Simulation summary

rev-vdW-DF2 predicts that TaF5 adsorbed on Si-terminated TaSi2(10-12) with 15.7 × 10¹⁴ atoms/cm² of predeposited Si (slab cell with a surface area of 1.53 nm²) (remark: the surface itself rearranges; the layer rearranges into a lower form than its reference; an adsorbed state may be short-lived; the layer has a lower arrangement that the search missed; the layer is metastable) has a shortest Ta-Si distance (adsorbate Ta, surface Si) of 2.74 Å, a shortest F-Si distance (adsorbate F, surface Si) of 1.76 Å and a maximum Ta–F bond distance in the adsorbate of 2.28 Å.